Calculated properties

MoPt, (100) surface slab, ~9 Å thick ({0001} of the parent hexagonal lattice), outermost Mo replaced by Fe by PBEsol -> average DOS within approximately ±0.2 eV of the Fermi level 1.035 states/eV per atom, spin polarization ratio near the Fermi energy -19.11 %, highest spin moment of any atom 2.934 μB